a (110)-oriented tetragonal Ga2NiRh3 surface (space group P4/mmm) (thickness t = 4.2 Å) was studied in DFT (r2SCAN) (remark: doubtful), where its D(E) averaged from about 0.2 eV below to about 0.2 eV above EF equals 0.622 states/eV per atom. orthorhombic ordered In0.2Al0.8P0.4As0.6 (space group Imm2) was studied in DFT-PBEsol, where its cell volume per atom equals 22.8 Å³/atom. a (100)-oriented orthorhombic Ga3Sr2 surface (space group Fdd2) (thickness t = 13.0 Å) was studied in DFT-PBEsol, where its work function φ equals 2.63 eV. A neutral P monovacancy (V_P) (7-fold site) in hexagonal Ca2CuMg2P3 (space group P63/mmc) (supercell of 48 atoms) was studied in DFT (r2SCAN), where its calculated widest DOS gap near the Fermi level EF equals 0.531 eV and its calculated E_LUMO − E_HOMO equals 0.080 eV. monoclinic ordered Li2Zr0.5Ti0.5O3 (space group C2) was studied in DFT (LDA), where its calculated band gap equals 2.90 eV. a (110)-oriented tetragonal Al5Ni3PtRu surface (space group P4mm) (thickness t = 8.4 Å) was studied in HSE12, where its D(E) averaged from about 0.2 eV below to about 0.2 eV above EF equals 0.355 states/eV per atom. The (100) surface of TiW2NbO8 (space group Cmmm) (10.1 Å film) was studied in SevenNet-0 (machine-learned potential), where its surface energy equals 0.87 J/m^2. Within hybrid DFT (HSE06), Sn on the As site (Sn_As) (site 2 of 4) in triclinic AlAs4Ga6Sb3 (space group P1) (substituted fraction x = 1/8) is found to have a calculated widest DOS gap near the Fermi level EF of 0.647 eV and a calculated E_LUMO − E_HOMO of 0.000 eV. tetragonal silver lanthanum tungstate (space group I-4) was studied in r2SCAN+rVV10 (remark: doubtful: it includes the strain energy of another functional's geometry), where its ΔHf equals -2.50 eV per atom. monoclinic ordered HgSe0.25S0.25Te0.5 (space group C2) was studied in optPBE-vdW, where its cell volume per atom equals 33.2 Å³/atom. A slab cut parallel to the (0001) plane of magnesium bismuthide (~14 Å thick) was studied in DFT-PBEsol, where its lattice parameter a equals 7.514 Å, its mean NN distance equals 2.885 Å and its vertical distance between the top and bottom atoms equals 14.18 Å. tetragonal GeMoSi (space group P4/nmm) was studied in DFT-PBEsol, where its B0 equals 188 GPa. Within GAM, rhombohedral O6SbSr2Tl (space group R-3) is found to have a calculated E_LUMO − E_HOMO of 1.000 eV. Within PBEsol+DMFT, bcc Fe (space group Im-3m) is found to have a largest long-lived d-shell local moment in the paramagnetic state of 1.923 μ_B and a maximum short-time (τ = 0) d-shell moment of 2.429 μ_B. a (0001)-oriented rhombohedral Cr3N2 surface (space group R-3c) (thickness t = 9.4 Å) was studied in DFT (LDA), where its D(E) averaged from about 0.2 eV below to about 0.2 eV above EF equals 0.894 states/eV per atom. Within DFT-PBEsol, a (10-10)-oriented hexagonal Ga4Ge2Sc3 surface (space group P-62m) (thickness t = 17.8 Å) is found to have a D(E) averaged from about 0.2 eV below to about 0.2 eV above EF of 0.544 states/eV per atom.